DFT results

Formula	Symmetry	Case	Method	Log10 of F's tracer diffusion coefficient (or its upper limit) at 800 K in the perfect crystal, in dynamics under a potential corrected by DFT [cm²/s]	Log ionic conductivity of F (or its upper limit) at 800 K in the perfect crystal [log₁₀ of S/cm]	Activation energy of F's diffusion in the perfect crystal, in dynamics under a potential corrected by DFT [eV]
TaBa₃F₁₁	Fmmm	element: F, temperature: 800, vacancies: 0	PET-MAD corrected by r2SCAN+rVV10, by classical dynamics	-6.32	-1.30	0.48